Simulation summary

When tetragonal NbPt4Zn3 (P4/mmm) is calculated with DFT (r2SCAN), the C11 is 355 GPa, the C12 is 108 GPa, the C13 is 168 GPa, the C33 is 261 GPa, the C44 is 98.4 GPa and the C66 is 63.0 GPa.